First-principles data

* Ti2CoIn [C2/m], (100) surface, 6.2 Å film: PBEsol DOS within ~0.2 eV of E_F 0.896 states/eV per atom